{"formula": "F-covered Al(111) at a coverage of 21.8 F atoms/nm², starting from the clean surface", "case": "0.83 nm² cell", "xc": "r2SCAN+rVV10", "remark": "a rebuilt layer, which a real surface needn't reach", "d_F-Al (avg.), added F bound to 2 Al [Å]": 1.816}